Ni2OSBr2 [Pmm2, #25]
functional: LDA
cell volume per atom: 17.4 Å^3/atom